First-principles data

We ran r²SCAN+rVV10 on the reaction O-Sn(NMe2)3* + NH2 → O-Sn(NMe2)2(NMeCH2)* + NH3 (hydrogen abstraction by a radical; following O-H* + Sn(NMe2)4 → O-Sn(NMe2)3* + HNMe2; the grafted Sn is bonded to one O of the surface) on alpha-cristobalite SiO2 (101) surface, single silanol coverage 4.9 /nm² (surface supercell of 1.63 nm²) (remark: not checked against measurements; a lower path may exist; depends on whether the radical takes a hydrogen bond) and found that its ΔE‡ (from the adsorbed state) is 0.00 eV, its transition-state energy relative to the separated reactants is -0.16 eV, its energy barrier of the reverse surface reaction, from adsorbed products is 1.25 eV and its Ea,overall incl. desorption (largest energy increase from any state to a later one) is 0.60 eV.
When wurtzite Al0.67Sc0.33N doped with 16.7% B on the cation sites (zero external stress, random alloy modelled by one Al24Sc16B8N48 SQS) is calculated with LDA (remark: not checked against measurements), the a is 3.199 angstrom and the c lattice parameter is 4.766 angstrom.
When one He atom on unsupported pristine monolayer WS2 in the 1H phase is calculated with RPBE-D3(0) on r²SCAN+rVV10 geometries (remark: r2SCAN+rVV10 missed its lab check on the few such cases measured), the E_ads (physisorption, negative = bound) is -0.034 eV and the ΔE (in-pore well, vs. free gas) is 5.93 eV.
When a Zn atom (bonded to 4 O; 3.50 Å from the defect) at interstitial H (charge +1; as a hydroxyl; nearest metals Zn at 2.5 Å, Zn at 2.6 Å, Zn at 2.6 Å, In at 2.7 Å and In at 3.2 Å) in reduced-density amorphous InGaZnO4 (ρ = 5.24 g cm⁻³) is calculated with HSE06 on r²SCAN geometries (remark: such values missed their lab check; a learned potential made the glass; includes a lasting rearrangement of the glass), the electric quadrupole interaction constant C_Q(⁶⁷Zn) is 20.5 MHz.
When a germanium vacancy in rutile germanium dioxide (energetically preferred configuration in each charge state) is calculated with DD-r²SCAN (remark: the same atoms are lower as another defect; a doubtful state; the supercell may bias an open shell's anisotropy; not checked against measurements), the lowest principal elastic dipole moment at charge 0 (positive sign: defect expands the lattice) is 6.3 eV, the middle principal value of the elastic dipole tensor Pij at q = 0 (positive = expands the crystal) is 7.6 eV and the largest eigenvalue of the defect force-dipole tensor at charge 0 (positive when the defect expands the lattice) is 27.8 eV.
When Sn-alloyed anatase TiO2 with 3 Sn on the Ti sublattice per 8 formula units (one quasirandom arrangement, vanishing stress tensor, sp. gr. P2, ideal anatase crystal axes labeled so that a ≤ b) is calculated with PBEsol on r²SCAN+rVV10 geometries (remark: not checked against measurements), the mean O Born charge Z* parallel to a is -2.70 e, the mean Born charge of oxygen in the b direction is -2.70 e and the mean Z*cc(O) is -2.46 e.
When a surface Ir atom (bonded to 9 Ir; level with the surface's top heavy atom; one of 16 alike) of clean Ir(111) is calculated with r²SCAN+rVV10, the shortest Ir–Ir bond is 2.68 angstrom and the longest Ir-Ir bond distance is 2.71 angstrom.
When the reaction Ru(EtCp)(NC4H4) → Ru(EtCp)* + NC4H4* (Ru(EtCp)(NC4H4) = (ethylcyclopentadienyl)(pyrrolyl)ruthenium) at a full inhibitor layer of acetic acid (bound by AcOH → C2H3O2* + ½ H2; 7.6 per nm²), less one molecule per cell, on clean Ru(0001) (supercell area of 1.57 nm²) is calculated with r²SCAN+rVV10 (remark: not checked against measurements; a surface atom is drawn up, over an unknown barrier; an inhibitor lifts off the surface, over an unknown barrier; from a constrained structure, not a true saddle; includes a rearrangement of the surface; the inhibitors move aside, over an unknown barrier), the transition-state energy relative to the separated reactants is 6.67 eV, the barrier height measured from the adsorbed state is 7.30 eV and the ΔETS, inhibited minus uninhibited surface, each at its best site is 10.26 eV.
We ran r²SCAN+rVV10 on the ligand transfer F* + Hacac → acac* + HF, which hands acac to a top La atom (originally bonded to 9 F) on LaF3(0001) (cell area 1.33 nm²) (remark: not checked against measurements; other bonds change too; the product has a lower form) and found that its ΔE_rxn (separated reactants → separated products) is 0.42 eV and its energy of the desorbed gaseous product relative to its adsorbed state is 0.85 eV.
When gaseous Co(CO)2(NO)(NCMe) (name: (acetonitrile)dicarbonyl(nitrosyl)cobalt) is calculated with binary-encounter-Bethe (BEB) theory on Hartree-Fock orbitals with an ωB97M-V threshold (remark: not checked against measurements; its ionization threshold is unsure; Hartree-Fock's electronic state may differ from DFT's; spin-contaminated), the total electron-impact ionization cross section at 50 eV is 13.3 Å², the total electron-impact ionization cross section at 70 eV is 15.1 Å², the total electron-impact ionization cross section at 100 eV is 15.8 Å², the total electron-impact ionization cross section at 200 eV is 13.9 Å², the total electron-impact ionization cross section at 500 eV is 8.98 Å² and the total electron-impact ionization cross section at 1000 eV is 5.67 Å².
We ran r²SCAN-D4//ωB97X-D3(BJ) on the reaction Ni(C2H4)(CO)(g) + e⁻ → Ni(C2H4)(g) + CO⁺(g) + 2e⁻ (remark: not checked against measurements) and found that its thermochemical threshold at 0 K is 16.32 eV.
We ran r²SCAN+rVV10 on MeNH2 adsorbed on hydroxylated anatase TiO2(001), with 4.7 terminal OH per nm² (coverage 0.78 per nm², reacted: CH6N (with H from the surface, unbound)) (remark: not checked against measurements; the real surface's reconstruction is left out; other products may be lower) and found that its reactive adsorption energy from the gas (negative if exothermic) is -1.20 eV.
We ran r²SCAN-D4//PBE0-D3(BJ) on the gas-phase reaction Ti(SiH3)(NMe2)3 → Ti(NMe2)3 + SiH3 (remark: not checked against measurements) and found that its BDE_298 is 242.1 kJ/mol.
We ran r²SCAN on L12 TiIr3 (space group Pm-3m) (remark: not checked against measurements) and found that its fraction of the Fermi surface area on open sheets is 39 %, its fraction of the total Fermi surface area in closed hole pockets is 46 % and its fraction of the total Fermi surface area in closed electron pockets is 13 %.
When a Ga atom (bonded to 5 O; 2.84 Å from the defect) at an O vacancy (charge 0; the missing O was bonded to 3 Ga; nearest metals Ga at 1.6 Å, Ga at 1.7 Å, Ga at 2.4 Å, Ga at 2.8 Å and Ga at 3.2 Å) in amorphous InGaZnO_x (In/Ga/Zn molar ratio 1/4/1) is calculated with r²SCAN (remark: such values missed their lab check; a learned potential made the glass), the NQCC C_Q for Ga-71 is -16.0 MHz and the ηQ is 0.62.
We ran PBEsol ΔSCF on r²SCAN+rVV10 geometries on a Cl atom (bonded to Si, and to Ru of the surface) of intact adsorbed SiMe3Cl on pristine RuAl (110) facet (surface coverage 1.00 nm⁻²) (remark: its lab check passed, but had no case like this; at best metastable, as a reacted form is lower) and found that its EB(Cl 2p3/2) (EF = 0, calibrated to one experimental line) is 199.88 eV.
We ran r²SCAN+rVV10 on the etch step (*Cl)2(*N)GaCl → the surface without it + GaCl3(g) (GaCl3 leaving; once the site has reacted with 3 Cl2) on clean (10-10) facet of GaN (in-plane cell area of 0.99 nm²) (remark: it's only for a move to another site; the saddle may be that of another motion) and found that its Δμ⊥ per cell (initial surface → TS, outward positive) is -0.24 e Å.
When Hg on Zr's site in monoclinic ZrO2 (space group P21/c) (net spin 1 μB at charge +1 and 0 μB at charge 0, in a metastable form at charge +1) is calculated with HSE06 + one-dimensional multiphonon theory (remark: the host also self-traps holes; from an extrapolated curve; such values missed their lab check badly, and real capture can be far faster), the direct NMP hole capture cross section, 300 K, charge state 0 is 5.7e-15 cm², the direct NMP hole capture cross section, 150 K, charge state 0 is 8.5e-15 cm², the direct NMP hole capture cross section, 450 K, charge state 0 is 4.3e-15 cm², the hole capture coefficient Cp at room temperature by direct multiphonon capture, initial charge state 0 is 3.6e-08 cm³/s and the apparent activation energy Eσ for hole capture at charge 0, from the cross-section near 300 K is -0.02 eV.
When the reaction Hf(NMe2)4 → C8H23HfN4* + H* (by C-H scission; Hf(NMe2)4 = tetrakis(dimethylamido)hafnium) at a full inhibitor layer of benzaldehyde (bound by benzaldehyde → C7H5O* + ½ H2; 2.0 per nm²) on bare W(110) (1.48 nm² cell) is calculated with rev-vdW-DF2//r²SCAN+rVV10 (remark: not checked against measurements), the transition-state energy relative to the separated reactants is -0.14 eV, the barrier height measured from the adsorbed state is 0.54 eV, the ΔETS, inhibited minus uninhibited surface, each at its best site is 2.90 eV and the reaction energy from the separated reactants to the adsorbed products is -1.08 eV.
We ran ωB97M-V/SMD//B3LYP-D4 with no outer waters on [Fe(H2O)6]^3+ + C3H3N2^- <=> [Fe(C3H4N2)(OH)(H2O)4]^2+ + H2O (aqueous) (ligand, in any protonation state: imidazole) (remark: this method missed its lab check; the method's mean absolute error on like measurements is 8.1 log units) and found that its log K for binding at 25 °C is 30.0 and its ΔrG° at 25 °C is -171.5 kJ/mol.
When an O atom (bonded to C, and to Hf of the surface) of intact adsorbed acetic acid on clean (001) face of HfO2 in the monoclinic phase (surface coverage 0.95 nm⁻²) is calculated with PBEsol ΔSCF on r²SCAN+rVV10 geometries (remark: its lab check passed, but had no case like this; the surface is metastable, as it has a lower form; at best metastable, as a reacted form is lower; a bond of the surface opens), the binding energy Eb of the oxygen 1s level with respect to the vacuum level of the surface without adsorbates (calibrated to one measured line) is 537.35 eV and the O 1s chemical shift referenced to the substrate's own O 1s line is 1.17 eV.
We ran optB88-vdW//r²SCAN+rVV10 on the reaction N-H* + MoO2Cl2 → N-MoO2Cl* + HCl on AlN(0001) with 3/4 ML NH2 and 1/4 ML NH3 on the top-layer Al atoms (supercell area of 1.00 nm²) (remark: not checked against measurements; other bonds change too; the adsorbed by-product has given its proton to another atom; the polar slab has an unscreened field) and found that its reaction energy from the separated reactants to the adsorbed products is -1.13 eV and its energy cost of desorbing the volatile by-product is 0.87 eV.
When the electron-induced dipolar dissociation of gaseous TiHCl3 into Cl⁻ and TiHCl2⁺ is calculated with CCSD(T)//ωB97X-D3(BJ) (remark: not checked against measurements; some of this molecule's thresholds have a large triples correction; a ground state's spin is unsure), the thermochemical threshold at 0 K is 9.35 eV.
When the etch step H(g) → H (on its neighbour Ge), with the surface's Ge-Ge parted (the first reaction of H• near the Ge-Ge back bond of (*Ge)2(*GeCl)GeCl) on Cl-terminated Ge(100)-(2×1), one Cl per dimer atom (cell area 1.28 nm²) is calculated with HSE06-D3(BJ)//r²SCAN+rVV10 with a ωB97M-V cluster correction (remark: r2SCAN+rVV10 missed its lab check on barriers; a lower path may exist; another bond may react more easily; semilocal DFT tends to lower or remove radicals' barriers; the saddle may be that of another motion), the barrier height measured from the adsorbed state is 0.03 eV, the transition-state energy relative to the separated reactants is 0.02 eV, the reverse activation energy is 1.08 eV and the overall barrier height, max(Ej − Ei) for state j after state i is 0.03 eV.